DFT results

formula & case & functional & remark & result \\
\hline
4H-SiC & Ruᵢ center, net magnetization 0 μB (q = 0), 1 μB (q = -1) & DD-r2SCAN & one charge is never the lowest (negative U); such values missed their lab check & photoluminescence linewidth at 0 K for recombination of a conduction-band electron with the defect in charge state 0 0.34 eV; full width at half maximum of the emission band at 0 K for hole capture at charge -1 0.27 eV \\
diamond cubic Si & Cᵢ center, net magnetization 1 μB (q = +1), 0 μB (q = 0) & DD-r2SCAN & such values missed their lab check & photoluminescence linewidth at 0 K for recombination of a conduction-band electron with the defect in charge state +1 0.14 eV; full width at half maximum of the emission band at 0 K for hole capture at charge 0 0.14 eV \\